{"compound": "tetragonal strontium hydride iodide", "space_group": "P4/nmm", "expt.": "density = 4.43 g/cm³ (PbClF type, 298 K)", "method": "r²SCAN", "density [g/cm³]": 4.36, "decomposition energy (negative if stable) [meV per atom]": -41, "E_coh [eV per atom]": 3.16}
{"compound": "triclinic Pb2V5O20P3", "space_group": "P1", "method": "r2SCAN+U", "average volume per atom [Å^3/atom]": 12.4}
{"compound": "hcp MoH", "method": "GGA-PBE", "formation energy per atom [eV per atom]": -0.01}
{"compound": "orthorhombic LuB2C4", "space_group": "Cmmm", "method": "a learned potential, which relaxed it where DFT didn't", "volume from machine-learning force field relaxation without DFT refinement [Å^3/atom]": 9.58, "formation energy after relaxation with a machine-learned potential only [eV per atom]": -0.276, "energy above the convex hull after relaxation with a machine-learned potential alone [meV per atom]": 102}
{"compound": "NiVF8", "space_group": "P-1", "method": "r2SCAN+U", "formation energy per atom [eV per atom]": -2.40}
{"compound": "monoclinic Bi2AsS2", "space_group": "C2/m", "method": "vdW-DF-cx", "formation energy per atom [eV per atom]": -0.27}
{"compound": "Na2CdO2", "space_group": "C2/c", "method": "r²SCAN", "formation energy per atom [eV per atom]": -1.35}
{"compound": "orthorhombic In2PtMg", "space_group": "Cmcm", "method": "r²SCAN", "formation energy per atom [eV per atom]": -0.54}
{"compound": "trigonal Zr2Mg2C", "space_group": "P-3m1", "method": "r²SCAN", "average volume per atom [Å^3/atom]": 19.9}
{"compound": "monoclinic FeCuLa2O6", "space_group": "P21/c", "method": "r2SCAN+U", "density [g/cm³]": 6.92, "decomposition energy (negative if stable) [meV per atom]": -1}
{"compound": "trigonal Cu2Ti3As4", "space_group": "P-3m1", "method": "r²SCAN", "formation energy per atom [eV per atom]": -0.70}
{"compound": "tetragonal MnK2Cl5", "space_group": "P4/mmm", "method": "r2SCAN+U+rVV10", "density [g/cm³]": 2.30}
{"compound": "triclinic VLi2O3", "space_group": "P-1", "method": "r2SCAN+U", "degree of spin polarisation of a current flowing in the best direction [%]": 0.0, "maximum altermagnetic splitting ΔE_max [eV]": 0.00, "mean altermagnetic spin-splitting energy ⟨ΔE⟩ [eV]": 0.000}
{"compound": "trigonal lithium hexafluorohafnate", "space_group": "P-31m", "method": "r2SCAN+rVV10", "magnetization M [μB/atom]": 0.00}
{"compound": "hexagonal AuFe2Cs2O3", "space_group": "P63", "method": "r²SCAN", "remark": "the magnetic order is undecided", "magnetization M [μB/atom]": 0.00}
{"compound": "LaIr3Be2", "space_group": "P6/mmm", "method": "r²SCAN", "average volume per atom [Å^3/atom]": 15.1}